Calculated properties

HSE06 on r2SCAN geometries predicts that an O atom (bonded to 4 In; 2.66 Å from the defect) at an O vacancy holding two H (charge +2; as one H on metal and a hydroxyl; the missing O was bonded to 4 In; nearest metals In at 1.9 Å, In at 2.0 Å, In at 2.4 Å, In at 2.6 Å and In at 3.3 Å) in a-In-Zn-O (cation ratio In:Zn = 2:1) (remark: such values missed their lab check; a learned potential made the glass; includes a lasting rearrangement of the glass) has a C_Q (e²qQ/h) of ¹⁷O of -2.19 MHz.
LAK on r2SCAN geometries predicts that an O atom (bonded to 2 Ga and 1 Zn; 1.75 Å from the defect) at interstitial H (charge +1; as a hydroxyl; nearest metals Ga at 2.4 Å, Zn at 2.4 Å, Ga at 2.7 Å, Ga at 2.7 Å and Zn at 2.9 Å) in a-Ga-Zn-O (cation ratio Ga:Zn = 1:1) (remark: such values missed their lab check; a learned potential made the glass; includes a lasting rearrangement of the glass) has a C_Q (e²qQ/h) of ¹⁷O of -3.92 MHz.